Computed values

amorphous SiO2 layer between (110)-oriented tungsten electrodes with an additional 1.8 oxygen atoms per square nanometre, W atom (bonded to 1 O at 2.16 Å and 8 W at 2.63 to 3.20 Å; 3.2 Å from the defect's centre; in the electrode's outer plane) at a W vacancy (in the electrode's outer plane) in a stack
functional: LAK ΔSCF on r2SCAN geometries
remark: atoms' shifts narrowly missed their lab check; one small model of the interface; the stack has a lower, rebuilt form
W 4f core-level shift relative to the same atom in the defect-free structure: -0.18 eV